Simulation summary

## magnesium beryllium nitride Mg3Be13N11 (space group P63/mmc)
PBEsol results
G-modulus: 150 GPa
E: 360 GPa

## zinc-blende silver monoiodide
r2SCAN+rVV10 results
G-modulus: 4 GPa
E: 12 GPa
experiment: AgI (β, P63mc): shear modulus 4.4 GPa, Young's modulus 12 GPa

## NaCaVO4 (space group Cmcm)
r²SCAN results
G-modulus: 38 GPa
E: 98 GPa

## cadmium iron sulfide CdFe2S4 (space group I-42m)
r2SCAN+rVV10 results
G-modulus: 17 GPa
E: 45 GPa

## AgSbSe (space group P21/c)
r2SCAN+rVV10 results
G-modulus: 21 GPa
E: 54 GPa

## barium magnesium oxide BaMgO2 (space group P3121)
r²SCAN results
G-modulus: 43 GPa
E: 110 GPa

## sulfurous anhydride (space group Aea2)
r2SCAN+rVV10 results
G-modulus: 6 GPa
E: 16 GPa

## Fe6CdAg4Cs2F26 (space group C2/m)
r²SCAN results
G-modulus: 20 GPa
E: 52 GPa

## LiMnMoO4F (space group P-1)
r²SCAN results
G-modulus: 23 GPa
E: 58 GPa

## AgAlO2 (space group I-42d)
r²SCAN results
G-modulus: 28 GPa
E: 79 GPa

## CoPt intermetallic (space group P63/mmc)
r²SCAN results
G-modulus: 99 GPa
E: 260 GPa
experiment: CoPt (phase not stated): Young's modulus 196.13 GPa (tempered after quenching, partly ordered)

## PtGd3Sr6Ba3NaTe12 (space group P1)
r²SCAN results
G-modulus: 15 GPa
E: 39 GPa